Calculated properties

| Compound | Symmetry | Case | Theory | Remark | Result |
|---|---|---|---|---|---|
| NbHf4CrN6 | P-3m1, trigonal | +2.4% uniaxial strain along [0001], other dimensions held | PBEsol | - | density of states within about 0.4 eV of the Fermi level 0.324 states/eV per atom; spin polarisation near the Fermi level -5.82 %; largest spin moment on one atom 1.997 μB; uniaxial stress, positive in tension 9.399 GPa |
| NiCoSb6 | C2/m, monoclinic | +1% biaxial strain in the (001) plane | PBE | doubtful | density of states within about 0.4 eV of the Fermi level 0.415 states/eV per atom |
| TlFe3S3 | P63/m, hexagonal | - | PBE | - | density of states within about 0.4 eV of the Fermi level 0.523 states/eV per atom; spin polarisation near the Fermi level 8.61 %; largest spin moment on one atom 1.974 μB |
| YSc5N6 | C2/m, monoclinic | - | AM05 | - | density of states within about 0.4 eV of the Fermi level 0.043 states/eV per atom |